[BLYP] HfPtCu2 in P4/mmm, No. 123: DOS near E_F (about ±0.2 eV) = 1.024 states/eV per atom
[DFT (LDA)] RuMnTe4 in P2/m, No. 10: DOS near E_F (about ±0.2 eV) = 0.674 states/eV per atom, spin polarization P close to the Fermi level = -13.10 %, largest local spin magnetic moment μ_spin = 2.954 μ_B
[HSE12] ScTiAuGa in P4mm: DOS near E_F (about ±0.2 eV) = 0.502 states/eV per atom, avg. Fermi velocity v_F = 4.841 10⁵ m/s
[DFT (r2SCAN)] BGa3P3Sb in P3m1, No. 156: DOS near E_F (about ±0.2 eV) = 0.138 states/eV per atom
[DFT-PBEsol] Ni2Ga2Al in P-3m1, No. 164, -0.5% isotropic strain within the (0001) plane: DOS near E_F (about ±0.2 eV) = 0.264 states/eV per atom, strain energy = 0.655 meV atom⁻¹, mean in-plane stress (negative in compression) = -1.621 GPa
[LAK] TiMo2TaSi4 in Pmm2, No. 25, +3% strain along [010], no Poisson relaxation: DOS near E_F (about ±0.2 eV) = 0.415 states/eV per atom
[DFT (r2SCAN)] ZrTiTa2Mo6 in Amm2, No. 38: DOS near E_F (about ±0.2 eV) = 0.832 states/eV per atom
[DFT-PBEsol] LaIrGeN in P4/nmm, No. 129: DOS near E_F (about ±0.2 eV) = 0.357 states/eV per atom, Hill-averaged shear modulus G_H = 71.95 GPa, VRH Young's modulus = 187.3 GPa, single-crystal elastic constant C11 = 220.4 GPa, single-crystal elastic constant C12 = 110.4 GPa, single-crystal elastic constant C13 = 115.6 GPa